[r2SCAN] Ba₄Cu₃ReO₁₂ (space group R3̄m): largest atomic magnetic moment = 0.97 Bohr magnetons, J_s = 0.00 T, E(lowest non-FM order) − E(FM) = -11 meV per magnetic atom
[DD-r2SCANH] sodium nitrate (NaNO₃) (space group P1̄): calculated band gap = 8.91 eV
[PBE] Mg₃Au₂In₃ (space group P4/mmm): bulk modulus K = 48 GPa
[a study of an altermagnet's splitting in HSE06 (with PBEsol's k-mesh correction)] Zn₄Ni₂GeO₈ (space group I4/mmm) (remark: from a coarse k-mesh): mean AM spin splitting at the HSE06 level = 0.048 eV
[r2SCAN+rVV10] Li₂EuBe₂Ge₂ (space group P6₃/mmc): calculated band gap = 0.00 eV
[r2SCAN+rVV10] BaMg2Bi2 (space group P-3m1): bulk modulus K = 37 GPa
[HSEsol] GaBS₃ (space group P6₁): calculated band gap = 2.68 eV
[r2SCAN+U] Na2Fe2MoO5 (space group P-1): calculated smallest valence-to-conduction band separation at the same k-point = 1.28 eV